DFT results

DD-PBE0 gives self-trapped holes (a peroxide at charge +2) in amorphous InGaZnO4 (cooled at 270 K/ps) (on atoms within a few Å of an O site at the top of the valence band, originally bonded to Ga at 1.86 Å, Zn at 1.93 Å, In at 2.09 Å) (remark: a learned potential made the glass; not checked against measurements, and a related check on crystals missed; a single hole may be bound too weakly; one site in one model) a (2+/+) level's depth below the conduction band minimum of 1.95 eV, a (+/0) level's depth below the conduction band minimum of 2.57 eV, a (2+/+) level relative to the valence band maximum of 1.66 eV and a (+/0) level relative to the valence band maximum of 1.04 eV.